Calculated properties

| Formula | Symmetry | System | Method | Remark | Substitution energy [eV] |
|---|---|---|---|---|---|
| Y5TiN6 | C2/m | phosphorus substituting for nitrogen (P_N) (site 1 of 2), on 1 of 18 sublattice sites | DFT (PBEsol) | - | 2.34 |
| TaCoAl5 | P4/mmm | palladium substituting for cobalt (Pd_Co), on 1 of 4 sublattice sites | WC | doubtful: it includes the strain energy of another functional's geometry | 0.05 |
| AgCuS | Cmcm | P substituting for S, 1 in 8 | DFT (r2SCAN) | - | 0.68 |
| hexagonal zirconium monoxide | - | magnesium substituting for zirconium (Mg_Zr) (6-fold site), on 1 of 18 sublattice sites | DFT (r2SCAN) | - | 1.51 |
| RbICl6 | C2/m | bromine substituting for chlorine (Br_Cl) (site 1 of 2), on 1 of 24 sublattice sites | DFT (PBEsol) | - | 0.17 |
| Ca5Pb3 | P6_3/mcm | gallium substituting for lead (Ga_Pb), on 1 of 12 sublattice sites | r²SCAN+SOC | doubtful: it includes the strain energy of another functional's geometry | 0.94 |
| weberite-type MgAg2GaF7 | - | bromine substituting for fluorine (Br_F) (next to 1 Ga), on 1 of 28 sublattice sites | DFT (LDA) | doubtful: it includes the strain energy of another functional's geometry | 1.55 |
| Hf2Zr2VS10 | C2/m | gallium substituting for zirconium (Ga_Zr), on 1 of 4 sublattice sites | HSE06+D3(BJ) | doubtful: it includes the strain energy of another functional's geometry | 4.76 |
| indium monosulfide | Pnnm | rhodium substituting for indium (Rh_In), on 1 of 16 sublattice sites | DFT (PBEsol) | doubtful: it relaxed to a cell whose proportions differ from the given one's by over 8% | 0.72 |
| BaPd3Ge | Imma | gold substituting for palladium (Au_Pd) (site 2 of 2), on 1 of 18 sublattice sites | GAM | doubtful: it includes the strain energy of another functional's geometry | 0.32 |
| KCuSe | P63/mmc | Br substituting for Se, 1 in 8 | AM05 | doubtful: it includes the strain energy of another functional's geometry | 1.26 |
| Cu5In | P-62m | tin substituting for indium (Sn_In), on 1 of 6 sublattice sites | hybrid DFT (HSE06) | - | 0.07 |
| TiSn3S4Se4 | Pm | bismuth substituting for tin (Bi_Sn) (site 3 of 3), on 1 of 6 sublattice sites | DFT (LDA) | doubtful: it includes the strain energy of another functional's geometry | 1.19 |
| UFeSi | Pnma | cobalt substituting for iron (Co_Fe), on 1 of 8 sublattice sites | DFT (LDA) | doubtful: it includes the strain energy of another functional's geometry | -0.03 |
| In6P2As3Sb | C2 | germanium substituting for phosphorus (Ge_P) (site 1 of 2), on 1 of 6 sublattice sites | DFT (r2SCAN) | - | 1.32 |
| MgPt5P | P4/mmm | selenium substituting for phosphorus (Se_P), on 1 of 4 sublattice sites | hybrid DFT (HSE06) | doubtful: it includes the strain energy of another functional's geometry | 2.02 |